Task: estimate the r²SCAN+rVV10 result for tetragonal Br₄Cl₂Cs₂Se [I4/mmm, no. 139].
Answer: Cs-projected mean phonon frequency 55 cm⁻¹, Se-projected mean phonon frequency 178 cm⁻¹, Br-projected mean phonon frequency 95 cm⁻¹ and Cl-projected mean phonon frequency 144 cm⁻¹

Q: What does DFT-r2SCAN give for 6H-perovskite Ba₃DyO₉Ru₂?
A: The Ba-projected mean phonon frequency is 90 cm⁻¹, the Dy-projected mean phonon frequency is 153 cm⁻¹, the Ru-projected mean phonon frequency is 268 cm⁻¹ and the O-projected mean phonon frequency is 382 cm⁻¹.

Task: estimate the DFT-r2SCAN result for tetragonal CoSn₂ [I4/mcm, no. 140].
Answer: Co-projected mean phonon frequency 154 cm⁻¹ and Sn-projected mean phonon frequency 120 cm⁻¹

Task: estimate the r²SCAN+rVV10 result for Na6MnTe4 [P63mc].
Answer: Na-projected mean phonon frequency 134 cm⁻¹, Mn-projected mean phonon frequency 159 cm⁻¹ and Te-projected mean phonon frequency 81 cm⁻¹

Q: What does DFT-r2SCAN give for α-AgS₂Sb [C2/c, no. 15]?
A: The Ag-projected mean phonon frequency is 70 cm⁻¹, the Sb-projected mean phonon frequency is 112 cm⁻¹ and the S-projected mean phonon frequency is 226 cm⁻¹.

Q: What does DFT-r2SCAN give for tetragonal Ge₃Nb₅?
A: The Nb-projected mean phonon frequency is 179 cm⁻¹ and the Ge-projected mean phonon frequency is 195 cm⁻¹.

Q: What does DFT-r2SCAN give for monoclinic Ca₂FN₂ [C2/c, no. 15]?
A: The Ca-projected mean phonon frequency is 221 cm⁻¹, the N-projected mean phonon frequency is 497 cm⁻¹ and the F-projected mean phonon frequency is 228 cm⁻¹.

Q: What does r²SCAN+rVV10 give for ilmenite-type O₃SnTi [R3̄, no. 148]?
A: The Ti-projected mean phonon frequency is 300 cm⁻¹, the Sn-projected mean phonon frequency is 132 cm⁻¹ and the O-projected mean phonon frequency is 427 cm⁻¹.

Q: What does DFT-r2SCAN give for monoclinic Ca₂O₆RhTi [P2₁/c, no. 14]?
A: The Ca-projected mean phonon frequency is 202 cm⁻¹, the Rh-projected mean phonon frequency is 266 cm⁻¹, the Ti-projected mean phonon frequency is 261 cm⁻¹ and the O-projected mean phonon frequency is 402 cm⁻¹.

Q: What does r²SCAN+U give for SrCrAsO6 [P312]?
A: The Sr-projected mean phonon frequency is 120 cm⁻¹, the Cr-projected mean phonon frequency is 350 cm⁻¹, the As-projected mean phonon frequency is 286 cm⁻¹ and the O-projected mean phonon frequency is 467 cm⁻¹.

Q: What does DFT-r2SCAN give for Ra2PbO4 [I4/mmm]?
A: The Ra-projected mean phonon frequency is 75 cm⁻¹, the Pb-projected mean phonon frequency is 145 cm⁻¹ and the O-projected mean phonon frequency is 300 cm⁻¹.

Q: What does DFT-r2SCAN give for tetragonal NdOSbZn [P4/nmm, no. 129]?
A: The Nd-projected mean phonon frequency is 125 cm⁻¹, the Zn-projected mean phonon frequency is 121 cm⁻¹, the Sb-projected mean phonon frequency is 111 cm⁻¹ and the O-projected mean phonon frequency is 378 cm⁻¹.

Task: estimate the DFT-r2SCAN result for orthorhombic N₅Si₃Y [P2₁2₁2₁, no. 19].
Answer: Y-projected mean phonon frequency 149 cm⁻¹, Si-projected mean phonon frequency 543 cm⁻¹ and N-projected mean phonon frequency 629 cm⁻¹

Q: What does DFT-r2SCAN give for rhombohedral B₂CaGeO₆ [R3̄, no. 148]?
A: The Ca-projected mean phonon frequency is 212 cm⁻¹, the Ge-projected mean phonon frequency is 283 cm⁻¹, the B-projected mean phonon frequency is 908 cm⁻¹ and the O-projected mean phonon frequency is 538 cm⁻¹.

Task: estimate the DFT-r2SCAN result for orthorhombic AgSTl [Pnma, no. 62].
Answer: Tl-projected mean phonon frequency 42 cm⁻¹, Ag-projected mean phonon frequency 73 cm⁻¹ and S-projected mean phonon frequency 188 cm⁻¹

Task: estimate the DFT-r2SCAN result for rhombohedral F₂HLi [R3̄m, no. 166].
Answer: Li-projected mean phonon frequency 351 cm⁻¹, H-projected mean phonon frequency 1293 cm⁻¹ and F-projected mean phonon frequency 290 cm⁻¹

Task: estimate the DFT-r2SCAN result for LaGe [Cmcm].
Answer: La-projected mean phonon frequency 101 cm⁻¹ and Ge-projected mean phonon frequency 131 cm⁻¹

Task: estimate the DFT-r2SCAN result for B2 MnRh.
Answer: Mn-projected mean phonon frequency 205 cm⁻¹ and Rh-projected mean phonon frequency 143 cm⁻¹

Q: What does r²SCAN+rVV10 give for tetragonal Ba₅FSb₃ [I4/mcm, no. 140]?
A: The Ba-projected mean phonon frequency is 75 cm⁻¹, the Sb-projected mean phonon frequency is 84 cm⁻¹ and the F-projected mean phonon frequency is 218 cm⁻¹.

Task: estimate the DFT-r2SCAN result for tetragonal Cu₂La₂O₂STe [P4mm, no. 99].
Answer: La-projected mean phonon frequency 133 cm⁻¹, Cu-projected mean phonon frequency 87 cm⁻¹, O-projected mean phonon frequency 370 cm⁻¹, Te-projected mean phonon frequency 109 cm⁻¹ and S-projected mean phonon frequency 211 cm⁻¹

Q: What does DFT-r2SCAN give for AgInSe2 [R-3m]?
A: The DOS-weighted average phonon frequency ω_av is 101 cm⁻¹, the Debye characteristic temperature from the first moment of the phonon spectrum is 194 K, the widest phononic band gap is 0 cm⁻¹, the E_ZPE is 18.8 meV/atom and the isochoric specific heat capacity (298 K) is 0.256 J/(g K).
Experimentally, AgInSe2 (chalcopyrite, I-42d) has a Debye temperature of 138 K (single crystal).

Q: What does DFT-r2SCAN give for CaBi6O4(PO4)4 [P-1]?
A: The Ca-projected mean phonon frequency is 182 cm⁻¹, the Bi-projected mean phonon frequency is 102 cm⁻¹, the P-projected mean phonon frequency is 629 cm⁻¹ and the O-projected mean phonon frequency is 461 cm⁻¹.

Task: estimate the DFT-r2SCAN result for K2NaAlH6 [Fm-3m].
Answer: K-projected mean phonon frequency 122 cm⁻¹, Na-projected mean phonon frequency 174 cm⁻¹, Al-projected mean phonon frequency 286 cm⁻¹ and H-projected mean phonon frequency 931 cm⁻¹

Q: What does r²SCAN+U give for MgGaVO4 [P4122]?
A: The Mg-projected mean phonon frequency is 356 cm⁻¹, the Ga-projected mean phonon frequency is 247 cm⁻¹, the V-projected mean phonon frequency is 311 cm⁻¹ and the O-projected mean phonon frequency is 478 cm⁻¹.

Q: What does r²SCAN+rVV10 give for monoclinic CsRbS₃V [C2/m, no. 12]?
A: The Cs-projected mean phonon frequency is 56 cm⁻¹, the Rb-projected mean phonon frequency is 74 cm⁻¹, the V-projected mean phonon frequency is 301 cm⁻¹ and the S-projected mean phonon frequency is 216 cm⁻¹.

Task: estimate the r²SCAN+rVV10 result for monoclinic AgF₂O [C2, no. 5].
Answer: Ag-projected mean phonon frequency 141 cm⁻¹, O-projected mean phonon frequency 347 cm⁻¹ and F-projected mean phonon frequency 271 cm⁻¹

Q: What does r²SCAN+rVV10 give for Mo2Se3S [P-6m2]?
A: The Mo-projected mean phonon frequency is 235 cm⁻¹, the Se-projected mean phonon frequency is 193 cm⁻¹ and the S-projected mean phonon frequency is 306 cm⁻¹.

Q: What does r²SCAN+rVV10 give for Sr3Bi2Te2S4 [R-3m]?
A: The Sr-projected mean phonon frequency is 121 cm⁻¹, the Bi-projected mean phonon frequency is 73 cm⁻¹, the Te-projected mean phonon frequency is 100 cm⁻¹ and the S-projected mean phonon frequency is 191 cm⁻¹.

Q: What does DFT-r2SCAN give for monoclinic NdS₆Y₃ [P2₁/m, no. 11]?
A: The Nd-projected mean phonon frequency is 107 cm⁻¹, the Y-projected mean phonon frequency is 147 cm⁻¹ and the S-projected mean phonon frequency is 231 cm⁻¹.

Task: estimate the DFT-r2SCAN result for MnTa2Se4 [C2/m].
Answer: DOS-weighted average phonon frequency ω_av 155 cm⁻¹, Debye characteristic temperature from the first moment of the phonon spectrum 297 K, widest phononic band gap 0 cm⁻¹, E_ZPE 28.8 meV/atom and isochoric specific heat capacity (298 K) 0.226 J/(g K)

Q: What does r²SCAN+rVV10 give for orthorhombic Au₂BaSiTe₄ [I222, no. 23]?
A: The DOS-weighted average phonon frequency ω_av is 117 cm⁻¹, the Debye characteristic temperature from the first moment of the phonon spectrum is 224 K, the widest phononic band gap is 152 cm⁻¹, the E_ZPE is 21.7 meV/atom and the isochoric specific heat capacity (298 K) is 0.179 J/(g K).

Q: What does r²SCAN+rVV10 give for K4OBr2 [I4/mmm]?
A: The K-projected mean phonon frequency is 110 cm⁻¹, the O-projected mean phonon frequency is 291 cm⁻¹ and the Br-projected mean phonon frequency is 65 cm⁻¹.